We ran LDA on r2SCAN+rVV10 geometries on an unsupported (111) nanosheet comprising 2 cationic layers of orthorhombic Pca21-Hf<sub>0.5</sub>Zr<sub>0.5</sub>O<sub>2</sub> (polar axis along c, alternating Hf and Zr planes, 4 H<sub>2</sub>O adsorbed per 45 Å² surface cell on each side) (remark: not checked against measurements) and found that its energy of the parent bulk crystal relative to the bulk monoclinic (P21/c) phase is 43.3 meV per cation. We ran one-shot HSE06 on r2SCAN+rVV10 orbitals and geometries on a free-standing (101) film of 5 cation layers cut from tetragonal (P42/nmc) HfO2 (indexed on a 3.6 × 3.6 × 5.2 Å cell, with 2 × (O replaced by 2 F) on each face per 45 Å² cell) (remark: not checked against measurements) and found that its energy of the parent bulk crystal relative to the bulk monoclinic (P21/c) phase is 155.5 meV per cation. We ran r2SCAN on r2SCAN+rVV10 geometries on a free-standing ZrO<sub>2</sub> slab (parent phase: tetragonal P42/nmc, orientation: (100), cation layers: 3) (bare slab, Miller indices for a 3.6 × 3.6 × 5.2 Å cell) (remark: not checked against measurements) and found that its energy of the parent bulk crystal relative to the bulk monoclinic (P21/c) phase is 79.8 meV per cation.